crystal	system	functional	remark	result
gas-phase dissociative ionization e⁻ + HfMe(NMe2) → Hf(NMe2)⁺ + CH3 + 2 e⁻	-	B2GP-PLYP-D3(BJ)//ωB97X-D3(BJ)	not checked against measurements; the spin-orbit correction may lower a closed shell slightly too much	thermochemical threshold energy at 0 K 8.82 eV
gaseous SiH3(NMe2)	name: (dimethylamino)silane	B2GP-PLYP-D3(BJ)//ωB97X-D3(BJ)	not checked against measurements	vertical ionization energy 8.53 eV; adiabatic ionization energy 8.04 eV
OH-covered amorphous SiO2 (4.1 nm⁻²)	etch step (*O)2SiF(OH) + HF(g) → (*O)2SiF2 + H2O(g) (HF replacing OH), at a site where one Si atom starts bonded to F at 1.59, O at 1.59, O at 1.61, O at 1.63 Å, 1.45 nm² cell	transition-state theory on ωB97M-V//r2SCAN+rVV10	r2SCAN+rVV10 missed its lab check on barriers; one patch of a glass that a learned potential made; one site of one small amorphous model; the reference surface relaxed to a lower form; the surface is metastable, as it has a lower form	log10 of the rate of crossing the barrier in s⁻¹ (from the gas at 1 Torr, per free site, 25 °C) -6.0; log10 of the rate of crossing the barrier in s⁻¹ (from the gas at 1 Torr, per free site, 250 °C) -2.5; log10 of the rate of crossing the barrier in s⁻¹ (from the gas at 1 Torr, per free site, 600 °C) -0.6; log10 of the rate constant of crossing the barrier in s⁻¹ (from the adsorbed state, 25 °C) -3.4; log10 of the rate constant of crossing the barrier in s⁻¹ (from the adsorbed state, 250 °C) 3.2; log10 of the rate constant of crossing the barrier in s⁻¹ (from the adsorbed state, 600 °C) 6.6
N(CH3)2(a) → CH3NCH2(a) + H(a) on NiAl(110)-Al/Ni	-	rev-vdW-DF2	this method missed its lab check	activation barrier from the adsorbed reactant 0.82 eV